{"compound": "tetragonal Gd1 Ir2 Si2(111) slab", "space_group": "P4/nmm, tetragonal", "method": "r²SCAN+rVV10", "work function Φ [eV]": 4.5}
{"compound": "orthorhombic N1 Zn1 Zr3(130) slab", "space_group": "Cmcm, orthorhombic", "method": "r²SCAN+rVV10", "work function Φ [eV]": 3.8}
{"compound": "B2 MnZn(211) slab", "method": "DFT (r2SCAN)", "work function Φ [eV]": 4.3}
{"compound": "orthorhombic Mg6 Pd1(221) slab", "space_group": "Cmcm, orthorhombic", "method": "DFT (r2SCAN)", "work function Φ [eV]": 3.7}
{"compound": "tetragonal S1 Sc2 Si1(100) slab", "space_group": "I41/amd, tetragonal", "method": "r²SCAN+rVV10", "work function Φ [eV]": 4.1}
{"compound": "tetragonal V5Si3(411) slab", "method": "DFT (r2SCAN)", "work function Φ [eV]": 4.3}
{"compound": "Ni2Bi3", "space_group": "R-3c", "system": "(0001) surface, no spin", "method": "r²SCAN+rVV10", "work function Φ [eV]": 4.2}
{"compound": "rhombohedral Li1 Mg6(10-10) slab", "space_group": "R-3, rhombohedral", "method": "DFT (r2SCAN)", "work function Φ [eV]": 3.8}
{"compound": "orthorhombic O1 Sc4(010) slab", "space_group": "Cmce, orthorhombic", "method": "r²SCAN+rVV10", "work function Φ [eV]": 3.6}
{"compound": "rhombohedral Bi2 In1 S4(0001) slab", "space_group": "R-3m, rhombohedral", "method": "r²SCAN+rVV10", "work function Φ [eV]": 5.0}
{"compound": "Hf2Hg", "space_group": "I4/mmm", "system": "(105) surface", "method": "r²SCAN+rVV10", "work function Φ [eV]": 4.2}
{"compound": "orthorhombic N1 Ti2 Zn1(010) slab", "space_group": "Cmcm, orthorhombic", "method": "DFT (r2SCAN)", "work function Φ [eV]": 4.7}
{"compound": "tetragonal Nb4 Ni1 Si1(310) slab", "space_group": "P4/mcc, tetragonal", "system": "no spin", "method": "DFT (r2SCAN)", "work function Φ [eV]": 4.0}
{"compound": "Ta4FeGa", "space_group": "P4/mcc", "system": "(210) surface", "method": "DFT (r2SCAN)", "work function Φ [eV]": 4.1}
{"compound": "orthorhombic Ho2 Mg1(010) slab", "space_group": "Cmcm, orthorhombic", "method": "r²SCAN+rVV10", "work function Φ [eV]": 3.7}
{"compound": "monoclinic B2 Ni3 Zn1(11-2) slab", "space_group": "C2/m, monoclinic", "system": "no spin", "method": "DFT (r2SCAN)", "work function Φ [eV]": 4.9}
{"compound": "hexagonal B1 Mn6 Si2(20-21) slab", "space_group": "P-62m, hexagonal", "method": "DFT (r2SCAN)", "work function Φ [eV]": 4.1}
{"compound": "tetragonal Al4 La1 Mg8(001) slab", "space_group": "I4/mmm, tetragonal", "method": "DFT (r2SCAN)", "work function Φ [eV]": 4.1}
{"compound": "ThAl3", "space_group": "P63/mmc", "system": "(10-10) surface", "method": "DFT (r2SCAN)", "work function Φ [eV]": 3.1}
{"compound": "arsenopyrite-type RhSb2(001) slab", "method": "DFT (r2SCAN)", "work function Φ [eV]": 4.6}
{"compound": "tetragonal Al3 La1 Zn1(100) slab", "space_group": "I4mm, tetragonal", "method": "DFT (r2SCAN)", "work function Φ [eV]": 3.9}
{"compound": "tetragonal Hf2 Zn1(105) slab", "space_group": "I4/mmm, tetragonal", "method": "DFT (r2SCAN)", "work function Φ [eV]": 4.0}
{"compound": "orthorhombic Rh5 Zr3(111) slab", "space_group": "Cmcm, orthorhombic", "method": "DFT (r2SCAN)", "work function Φ [eV]": 4.4}
{"compound": "Sc3Fe7B2", "space_group": "R-3m", "system": "(11-26) surface", "method": "DFT (r2SCAN)", "work function Φ [eV]": 3.8}
{"compound": "Ni2VAl", "space_group": "Fm-3m", "system": "(111) surface, no spin", "method": "DFT (r2SCAN)", "work function Φ [eV]": 4.6}
{"compound": "monoclinic S2 Tc3 Tl2(001) slab", "space_group": "C2/m, monoclinic", "method": "r²SCAN+rVV10", "work function Φ [eV]": 4.6}
{"compound": "orthorhombic O1 Pd1 Y3(001) slab", "space_group": "Cmcm, orthorhombic", "method": "DFT (r2SCAN)", "work function Φ [eV]": 2.9}
{"compound": "orthorhombic Co1 Ti1 Zr1(001) slab", "space_group": "Pnma, orthorhombic", "system": "no spin", "method": "DFT (r2SCAN)", "work function Φ [eV]": 3.2}
{"compound": "tetragonal Co4 Ga3 Ta1(001) slab", "space_group": "I4/mmm, tetragonal", "method": "DFT (r2SCAN)", "work function Φ [eV]": 4.2}
{"compound": "Mg4Ag3", "space_group": "I4/mmm", "system": "(107) surface", "method": "DFT (r2SCAN)", "work function Φ [eV]": 4.0}
{"compound": "rhombohedral ordered ScSe0.8S0.2(01-12) slab", "space_group": "R-3m, rhombohedral", "method": "DFT (r2SCAN)", "work function Φ [eV]": 3.2}
{"compound": "cubic Re1 V3(210) slab", "space_group": "Fm-3m, cubic", "method": "DFT (r2SCAN)", "work function Φ [eV]": 4.0}